Computed values

triclinic calcium zirconium lead oxide (CaZrPbO5) (space group P-1) | SevenNet-l3i5 (machine-learned potential) | heat of formation: -2.31 eV per atom
cubic Ba-Sr compound Ba3Sr (space group Pm-3m) | BEEF-vdW | average volume per atom: 62.0 Å³ per atom
Hf2TiCN2 (space group I4/mmm) | PBEsol+DMFT | max. long-lived d moment (PM state): 0.076 Bohr magnetons | largest instantaneous d-electron local moment: 1.468 Bohr magnetons | effective mass enhancement: 1.073
rhombohedral MgGa2GeO6 (space group R3), same cell size and shape as MgGa2SnO6 | r²SCAN | total (electronic + ionic) dielectric constant: 15.9
tetragonal Sc-Rh-Pt compound ScRhPt2 (space group P4/mmm), uniaxial strain ∥ [100]: -1% | revTPSS | average volume per atom: 15.2 Å³ per atom
trigonal TaNbCSe2 (space group P3m1) | HSE06+D3(BJ) | calculated band gap: 0.00 eV
hexagonal Sr-Hg-Sn compound SrHgSn (space group P6_3mc), uniaxial strain ∥ [0001]: +2% | PET-MAD-S 1.6 (machine-learned potential) | lowest optical-branch frequency at the BZ center (negative for an imaginary mode): 47.62 cm⁻¹
rhombohedral CsScSeTe (space group R3m) | MVS | electron effective mass m*: 0.73 m_e
trigonal PtSnTe3S (space group P3m1) | rVV10 | bulk modulus B0: 49 GPa
cubic Pt-Mg compound PtMg2 (space group Fm-3m) | HSE (remark: doubtful) | electronic DOS in a window of about ±0.4 eV centered on the Fermi energy: 0.289 states/eV per atom
trigonal Ba-La-Ni-Bi compound BaLaNi2Bi2 (space group P-3m1) | TPSS | electronic DOS in a window of about ±0.2 eV centered on the Fermi energy: 0.751 states/eV per atom
monoclinic Mg2Cd2Hg2TeS5 (space group C2), uniaxial strain ∥ [010]: +1.5% | HSE | unit cell dimension a: 5.932 Å | b lattice parameter: 17.92 Å | unit cell dimension c: 5.931 Å | ρ: 5.070 g/cm³ | average nearest-neighbor distance: 2.534 Å | d_min(Cd–first shell): 2.534 Å
monoclinic Cd4SeTe3 (space group Pm) | HSE | calculated direct band gap: 1.327 eV
tetragonal Ba2MgS2Br2 (space group I4/mmm) | HSE | average volume per atom: 29.3 Å³ per atom
orthorhombic gallium aluminum antimonide (GaAl2Sb3) (space group C222_1) | GGA-PBEsol | bulk modulus B0: 53 GPa
Cd4SSeTe2 (space group P-42m), +4.5% shear strain between [001] and [100] | PBE0 | calculated direct band gap: 1.786 eV
VSCl (space group C2/m) | TM | magnetization M: 0.19 μB per atom
trigonal barium zirconium tin oxide (Ba3ZrSn2O9) (space group P-3m1) | TASK | calculated direct band gap: 4.586 eV
tetragonal W-V-Pd compound WVPd4 (space group P4/mmm) | LDA | electronic DOS in a window of about ±0.2 eV centered on the Fermi energy: 0.892 states/eV per atom
monoclinic magnesium tantalum niobium nitride (Mg4TaNbN6) (space group Cm), under an applied pressure of 2.5 GPa | GGA-PBEsol (remark: without LO-TO splitting) | highest optical phonon frequency at Γ: 817 cm⁻¹
Ruddlesden-Popper K3Zn2F7, +2.4% equibiaxial strain in (100), other strain components zero | r2SCAN+D3(BJ) | average high-frequency dielectric constant: 2.135 | orientationally averaged refractive index in the long-wavelength limit: 1.461
γ-Si3N4 (space group Fd-3m) | r²SCAN | lowest optical-branch frequency at the BZ center (negative for an imaginary mode): 318.7 cm⁻¹ | isotropic average of the lattice thermal conductivity tensor at room temperature: 117.4 W m-1 K-1 | average κL at room temperature (isotopically pure): 121.1 W m-1 K-1 [observed: Si3N4 (phase not stated): thermal conductivity 0.19 W/(cm K) (300 K)]
cubic indium manganese zinc fluoride (In2MnZnF6) (space group Fm-3m) | OFR2 (remark: doubtful: it includes the strain energy of another functional's geometry) | heat of formation: -2.04 eV per atom
tetragonal Ta-Pd-Ni compound TaPd2Ni (space group P4/mmm), biaxially strained by -3.6% in the (001) plane | HSE03 | average volume per atom: 13.8 Å³ per atom